| Compound | Space group | System | Functional | Remark | Result |
|---|---|---|---|---|---|
| gaseous GaMe3(NCMe) | - | name: (acetonitrile)trimethylgallium | binary-encounter-Bethe (BEB) theory on Hartree-Fock orbitals with an ωB97M-V threshold | this method missed its lab check | total electron-impact ionization cross section at the peak 18.9 Å² |
| amorphous SiOₓ with x = 1.5 (modelled as Si44O66) | - | one HF molecule, at one cell's lowest site, centred 2.63 Å from the nearest atom of the undisturbed glass, closest contact H to O 1.70 Å | PBE0-D3(BJ) on r2SCAN+rVV10 geometries | not checked against measurements; the glass is a bond-switching model | insertion energy (from the gas phase, negative when bound) -0.49 eV |
| short-circuited WN(0001)/ZnO(0001)/WN(0001) capacitor with a wurtzite film and N-terminated electrodes | - | monodomain film of 8 cation layers, abrupt interfaces, WN in the NiAs structure strained to match it, layer 1 at the tail of the polarization vector | r2SCAN+rVV10 | not checked against measurements; an electrode reconstructed | average cation charge from Bader analysis in cation layer 1 1.27 e; average cation charge from Bader analysis in cation layer 2 1.25 e; average cation charge from Bader analysis in cation layer 3 1.27 e; average cation charge from Bader analysis in cation layer 4 1.27 e; average cation charge from Bader analysis in cation layer 5 1.27 e; average cation charge from Bader analysis in cation layer 6 1.27 e |
| HfZrO4 | Pc | Sr on Hf's site next to interstitial H, polar orthorhombic phase, Hf and Zr in alternate (001) planes, charge 0, spin 1/2, about C1 symmetry, nucleus: Hf with 7 O at 2.03 to 2.25 Å, 2.09 Å from the atom with the most spin | DD-PBE0 on HSE06 geometries | this charge is never the stable one | local spin population from Voronoi analysis -0.013 electrons |
| low-cristobalite SiO$_{2}$ (101) facet terminated by single silanols at 4.9/nm² | - | Sb atom (in C3H9ClSbSiTe; bonded to Cl and Te, and to O of the surface) of the adsorbed product of the step O-SbCl2* + Te(SiMe3)2 → O-SbCl(Te(SiMe3))* + SiMe3Cl (earlier: SbCl3 binds at O-H and loses Cl as HCl), θ = 0.61 nm⁻² | HSE06 ΔSCF on r2SCAN+rVV10 geometries | its lab check passed, but had no case like this; its calibration, in a metal, may not carry over; the product may have lower forms; less sure, as electrons probably drifted into a level that the hole pulls down | Sb 3d5/2 BE (vs. E$_{vac}$ of the adsorbate-free surface, one-point calibration to experiment) 535.88 eV |
| isolated Mn adatom on monolayer-H-covered diamond(111), one H bonded to each top C atom | - | - | rev-vdW-DF2 | the same calculation in r2SCAN+rVV10 missed its lab check on metal adatoms | adsorption energy relative to the free atom (negative = bound) -0.158 eV |
| SiCl2N(C(CH3)(NCH(CH3)2))(CH(CH3)2) adsorbed on Ni/Si-terminated NiSi(010) (axes b < a < c) | - | - | optB88-vdW//rev-vdW-DF2 | the same calculation in rev-vdW-DF2 missed its lab check | formation energy referenced to gas-phase CH$_{4}$, NH$_{3}$, SiH$_{4}$, HCl and H$_{2}$ 2.16 eV |
| InGaZnO$_{4}$:Sc (R3m, 11.1% substitution on the Ga site, [Sc] = 1.4×10²¹ cm⁻³) | - | Ga and Zn ordered into separate layers, periodic impurities in the neutral charge state, lattice vectors from r2SCAN before doping, SOC off | TASK on r2SCAN geometries | not checked against measurements | v$_{doped}$/v$_{undoped}$ (conduction band velocity, supercell folding corrected, at the filling level for one electron per dopant) 0.99; conduction-band unfolding weight at the nominal Fermi energy for one electron per impurity 96 %; Sc character of the conduction band at the Fermi level corresponding to one electron per dopant 0.8 %; projected weight of the undoped conduction band on the atom to be replaced, at the level one electron per dopant would reach 2.1 % |
| amorphous indium gallium zinc oxide with an atomic ratio of In:Ga:Zn = 3:1:2 | - | O atom (bonded to 3 In and 1 Ga; 3.52 Å from the defect) at an O vacancy holding one H (charge -1; as H on metal; the missing O was bonded to 1 In, 1 Ga and 2 Zn; nearest metals Ga at 2.0 Å, Zn at 2.1 Å, Zn at 2.1 Å, In at 2.5 Å and Ga at 3.3 Å) | HSE06 on r2SCAN geometries | such values missed their lab check; a learned potential made the glass; it may ionize in a larger cell; metals trap two of the electrons, and in HSE06 such forms are almost never as stable as charge +1 | C_Q(¹⁷O) -1.45 MHz |
| cyclo[CH2CHCHCHCHCH] adsorbed on Si/Ti-terminated C54-TiSi2(131) (axes a < b < c) | - | - | r2SCAN+rVV10//rev-vdW-DF2 | the same calculation in rev-vdW-DF2 missed its lab check | ΔE$_{form}$ (ref. CH$_{4}$(g) and H$_{2}$(g)) 5.87 eV |
| monoclinic ZrO$_{2}$ | - | fluorine atom occupying an oxygen lattice site complexed with a fluorine atom occupying an oxygen lattice site, q = +1, S = 1/2, 3-fold and 3-fold coordinated O sites with mean Zr–O distances of 2.09 and 2.09 Å, approximate C1 symmetry | hybrid DFT (HSE06) | - | net unpaired spin on all fluorine atoms combined 0.06 electrons; net unpaired spin on all oxygen atoms combined 0.25 electrons; net unpaired spin on all zirconium atoms combined 0.69 electrons |
| Si–Ge bond oxidation reaction between SiH(OH)$_{2}$-GeH$_{3}$ (cluster representation of SiGe) and the aqueous H$_{2}$O$_{2}$/HF system | - | +3 explicit H2O, [preassociated etchant] = 1 M, stepwise oxidation | LC-ωPBE-D3(BJ)/SMD//B3LYP-D4 | this method missed its lab check | complexation free energy at 25 °C (reactant complex minus separated reactants) 11.8 kJ mol⁻¹; ΔG at 25 °C from the separated reactants to the first transition state (Si–O bond formation with hydrogen transfer) 61.2 kJ mol⁻¹; G$_{rel}$ of the 1st intermediate (adduct, T = 25 °C, referenced to separated reactants) 60.3 kJ mol⁻¹; Gibbs free energy change from the isolated reactants to the second transition state (hydrogen transfer) at 25 °C 67.7 kJ mol⁻¹; free energy of intermediate 2 (an adduct) with respect to the isolated reactants at 25 °C 48.7 kJ mol⁻¹; TS3 ΔG relative to infinitely separated reactants, Ge-O bond formation, Si-Ge bond cleavage, O-O bond cleavage and H transfer, 25 °C 102.2 kJ mol⁻¹ |
| W2N | I41/amd | interstitial Si | DFT (r2SCAN) | not checked against measurements; the host's order may not be its lowest; the ideal crystal is unstable in this method; a lower, disordered structure isn't counted | solution energy of Si relative to bulk Si 4.60 eV |
| reaction Ir(MeCp)(cod)* → Ir(cod)* + (MeCp)* on Ir(111) precovered with 7.4 O per nm² | - | 1.61 nm² cell, cod: 1,5-cyclooctadiene | harmonic transition-state theory on r2SCAN+rVV10//rev-vdW-DF2 | the same calculation in rev-vdW-DF2 missed its lab check on clean surfaces' barriers; includes a transfer of charge that depends on the cell, and is probably overstated; DFT didn't follow the whole path; may be too fast, as any rise to the separated fragments isn't counted | log10 of the forward rate coefficient in s⁻¹ at 200 °C -2.6; log10 of the forward rate coefficient in s⁻¹ at 300 °C 0.1; log10 of the forward rate coefficient in s⁻¹ at 400 °C 2.0 |
| indium gallium oxide (amorphous, 1 In per 1 Ga) | - | O atom (bonded to 1 In and 2 Ga; 3.45 Å from the defect) at interstitial H (charge +1; as a hydroxyl; nearest metals In at 2.5 Å, Ga at 2.7 Å, In at 2.7 Å, In at 2.8 Å and Ga at 2.9 Å) | HSE06 on r2SCAN geometries | such values missed their lab check; a learned potential made the glass | C_Q(¹⁷O) 4.70 MHz |
| Ti(N(CH$_{3}$)$_{2}$)4* on Ti$_{5}$Si$_{3}$(0001) (Si/Ti-terminated) | - | - | rev-vdW-DF2 | this method missed its lab check on binding energies | harmonic-oscillator adsorption free energy at 10 Pa, 200 °C -1.34 eV; harmonic-oscillator adsorption free energy at 10 Pa, 300 °C -0.96 eV; harmonic-oscillator adsorption free energy at 10 Pa, 400 °C -0.58 eV |
| zinc-blende AlAs | F-43m | C on As's site next to O on As's site, charge 0 | DFT (r2SCAN) | such values missed their lab check; one k-point can split like atoms by about 0.3 eV | initial-state As 3d core-level binding-energy shift relative to the perfect crystal, averaged over 2 atoms 3.1 Å from the defect center 0.05 eV; initial-state As 3d core-level binding-energy shift relative to the perfect crystal, averaged over 2 atoms 3.5 Å from the defect center 0.17 eV; initial-state As 3d core-level binding-energy shift relative to the perfect crystal, averaged over 2 atoms 5.1 Å from the defect center 0.01 eV; initial-state As 3d core-level binding-energy shift relative to the perfect crystal, averaged over 2 atoms 5.5 Å from the defect center -0.08 eV; As 3d E$_{B}$(defective) − E$_{B}$(pristine) in the initial-state picture for an atom 5.8 Å from the defect centre 0.01 eV |
| Ti(N(CH3)2)2Cl adsorbed on Al-terminated Al3Ti(110) precovered with 8.6 C per nm² | - | supercell area of 1.4 nm² | RPBE//rev-vdW-DF2 | the same calculation in rev-vdW-DF2 missed its lab check on clean surfaces; the surface itself rearranges; the layer rearranges into a higher form than its reference, and a lower one may exist; an adsorbed state may be short-lived; the layer has a lower arrangement that the search missed; may include a further rebuilding of the surface | formation energy referenced to solid Ti and gas-phase CH$_{4}$, NH$_{3}$, HCl and H$_{2}$ 0.57 eV; ΔE$_{ads}$ relative to the clean surface (positive = weaker adsorption) -1.29 eV |
| initially adsorbate-free anatase TiO$_{2}$(001) with 5.5 O per nm² swapped for S | - | 1.28 nm² supercell | HSE06//r2SCAN+rVV10 | the starting surface has a lower form | valence band maximum of the slab's upper half relative to vacuum -7.40 eV; E$_{LUMO}$ − E$_{vac}$ for the upper half of the slab -5.51 eV |
| CH$_{3}$CH$_{2}$O adsorbed on the Mo(110) surface with 2.3 preadsorbed EtCp ligands per nm² | - | supercell area of 1.75 nm² | rev-vdW-DF2 | this method missed its lab check on clean surfaces; the clean surface's cell may differ in width | ΔE$_{ads}$ relative to the clean surface (positive = weaker adsorption) 0.31 eV |
| MgZnO$_{2}$ in space group Pmc2₁ doped to 1.3×10²¹ cm⁻³ with Ce on the Mg sublattice (6.25% of sites) | - | ordered alloy, neutral dopants in a periodic supercell, undoped r2SCAN lattice parameters, without SOC | DFT (r2SCAN) | the same calculation in HSE06 missed its lab check; dopant states pin the Fermi level, so the carrier count is an estimate | computed change in the gap between the host-like VBM and CBM on doping 0.023 eV |
| AlH$_{2}$–Cl bond-breaking step AlH$_{2}$Cl* → AlH$_{2}$* + Cl* on Al-terminated D023-ZrAl$_{3}$(110) | - | - | RPBE//rev-vdW-DF2 | this method puts whole depositions too far uphill | reaction energy at infinite separation of the adsorbed species 0.20 eV |
| Rh(111) with no preadsorbed species | - | band of the rock of CH3 bonded to In (the 2nd highest in wavenumber of 3 such; one mode per cell) at the reacting site after the step InMe3 → InMe2* + Me*, 1.0 nm² surface cell | rev-vdW-DF2 | not checked against measurements; the product may have lower forms | surface-normal component of the infrared intensity per cell 0.0 km/mol |
| hydroxylated monoclinic HfO$_{2}$ ($\bar{1}$11) facet with 2.3 terminal OH and 2.3 μ-OH groups per nm² | - | Cl atom (bonded to Hf of the surface) of reacted WCl6 (split into Cl5W (on Hf and O) and Cl (on Hf)), θ = 0.76 nm⁻² | r2SCAN ΔSCF on r2SCAN+rVV10 geometries | not checked against measurements; other products may be lower | Cl 2p3/2 XPS chemical shift referenced to the Cl atom bonded to W in the free WCl$_{6}$ molecule -2.95 eV; initial-state term of ΔE$_{B}$(Cl 2p3/2) relative to Cl attached to W in WCl$_{6}$ gas -2.41 eV; final-state contribution to the Cl 2p3/2 core-level shift relative to Cl bonded to W in gas-phase WCl$_{6}$ -0.54 eV |
| wurtzite-type ZnO with manganese substituted on 33.3% of the cation sites | - | zero stress, single Zn$_{32}$Mn$_{16}$O$_{48}$ SQS, lowest-energy unconstrained switching path found, 48 f.u. reversed | DFT (r2SCAN) | not checked against measurements; an electronic state is unsure; a structure has almost no gap, so the k-mesh may be too coarse; its saddle is one of uniform reversal | polarization switching barrier 82.4 meV per formula unit |
| amorphous HfO2 between TiN(111) electrodes with 5.2 more O per nm² | - | Hf atom (bonded to 7 O at 2.10 to 2.35 Å; 5.0 Å into the amorphous HfO2 from the electrode's outer plane) in a stack | DFT (r2SCAN) | one small model of the interface; the stack has a lower, rebuilt form | Bader charge on Hf in the ground state 2.47 e |
| H at an interstitial site in amorphous InGaZnO$_{4}$ formed by cooling at 270 K/ps | - | realization no. 5 of the 168-atom cell | HSE06 + transition-state theory with r2SCAN prefactors | a learned potential made the glass; the activation energy is too high, to judge by measurements | base-10 logarithm of the defect diffusivity in cm²/s at 100 °C, Fermi energy at the conduction band edge, with trapping at charge -1 -14.2; base-10 logarithm of the defect diffusivity in cm²/s at 200 °C, Fermi energy at the conduction band edge, with trapping at charge -1 -11.6; base-10 logarithm of the defect diffusivity in cm²/s at 300 °C, Fermi energy at the conduction band edge, with trapping at charge -1 -10.0; base-10 logarithm of the defect diffusivity in cm²/s at 400 °C, Fermi energy at the conduction band edge, with trapping at charge -1 -8.8 |
| wurtzite AlN | - | sulfur atom occupying a nitrogen lattice site complexed with a titanium atom occupying an aluminum lattice site, charge 0, spin 1, about C3v symmetry, nucleus: Al with 3 N at 1.85 to 1.87 Å and 1 S at 2.20 Å, 3.76 Å from the atom with the most spin, mean of 3 alike | DD-PBE0 on HSE06 geometries | - | quadrupole coupling constant C$_{Q}$(²⁷Al) 9.62 MHz; local spin population from Voronoi analysis 0.014 electrons |
| bare InAs(110) | - | etch step *InCl + Cl2(g) → *InCl-Cl + Cl (on 1 As), where Cl is shared with In (Cl2 splitting its Cl-Cl bond; once the site has reacted with 1 Cl2), 1.57 nm² cell | ωB97M-V//r2SCAN+rVV10 | not checked against measurements; other bonds change too | energy of the lowest-lying product found for the same dissociation relative to the separated reactants (connectivity may differ from that written) -2.63 eV |
| (111)-oriented Si slab with one Si-H bond per top atom, to which 3.5 HF per nm² is then added | - | recoil ejection of SiH2F from the surface, 4.737 eV center-of-mass recoil of SiH$_{2}$F along the outward normal, with its Si atom 0.64 Å below the highest atom and 1 Si-Si bond to the substrate, cell area 1.15 nm², T = 0 K, one trajectory | r2SCAN molecular dynamics | - | greatest atomic displacement in the substrate at the instant the recoiling SiH$_{2}$F escapes 1.91 Å |
| shorted capacitor of wurtzite Al0.67Sc0.33N (0001) on Mo(110) and under Ru(0001) | - | 8 cation planes thick, ordered alloy with zigzag chains of the rarer cation, bcc Mo and hcp Ru strained to fit the film, abrupt single-domain model, polarized toward the top interface, planes counted from the interface that the polarization points away from | r2SCAN+rVV10 | not checked against measurements | cation–anion polar displacement along the film normal in cation plane 1 0.55 Å; cation–anion polar displacement along the film normal in cation plane 2 0.52 Å; cation–anion polar displacement along the film normal in cation plane 3 0.52 Å; cation–anion polar displacement along the film normal in cation plane 4 0.52 Å; cation–anion polar displacement along the film normal in cation plane 5 0.52 Å; cation–anion polar displacement along the film normal in cation plane 6 0.52 Å |
| aqueous conversion of [Ca(C5H7O2)(OH)(H2O)3] (distorted octahedral, singlet, ligand bound by 2 carbonyl O) to [Ca(C5H7O2)(OH)(H2O)4] (capped trigonal prismatic, singlet, ligand bound by 2 carbonyl O) | - | balanced by liquid water; ligand, in any protonation state: acetylacetonate | LC-ωPBE-D3(BJ)/SMD//B3LYP-D4 with no outer waters | not checked against measurements | standard free energy change ΔG° at 25 °C 9.1 kJ mol⁻¹ |